Computed values

low-density amorphous InGaZnO4 (5.24 g/cm³), O atom (bonded to 3 In at 2.06 to 2.13 Å), sample 3, generated by quenching, no defect introduced / r2SCAN (remark: such values missed their lab check; a learned potential made the glass; the sign means little, as η is near 1) / C_Q (e²qQ/h) of ¹⁷O -4.96 MHz / quadrupolar asymmetry 0.99
amorphous In-Zn-O with In:Zn = 1:2, O atom (bonded to 1 In and 3 Zn at 1.92 to 2.09 Å), sample 1, generated by quenching, no defect introduced / LAK on r2SCAN geometries (remark: such values missed their lab check; a learned potential made the glass) / C_Q (e²qQ/h) of ¹⁷O 1.29 MHz
amorphous In-Zn oxide (In:Zn = 1:3), O atom (bonded to 1 In and 3 Zn; 2.94 Å from the defect) at an O vacancy (charge 0; the missing O was bonded to 1 In and 3 Zn; nearest metals Zn at 1.8 Å, Zn at 1.8 Å, Zn at 1.8 Å, In at 2.2 Å and Zn at 3.1 Å) / LAK on r2SCAN geometries (remark: such values missed their lab check; a learned potential made the glass; includes a lasting rearrangement of the glass) / C_Q (e²qQ/h) of ¹⁷O -1.65 MHz
a-InGaZnO (In:Ga:Zn = 4:1:1), O atom (bonded to 1 In, 2 Ga and 1 Zn at 1.90 to 2.17 Å), sample 4, generated by quenching, no defect introduced / r2SCAN with semicore states (remark: such values missed their lab check; a learned potential made the glass) / C_Q (e²qQ/h) of ¹⁷O 3.13 MHz